DFT results

Q: What does HSE06 give for V_O with 2 added H near the a-Al2O3/a-SiO2 interface (0.5 angstroms inside the SiO2 (amorphous) from interface 1) (remark: one site in one model; a metastable level; the passivant doesn't stay bonded at the defect; a nearby site is lower; a lower state of another sort isn't counted; this method missed its lab check)?
A: The Et − Ev (+1/0), a-Al2O3 is 0.90 eV.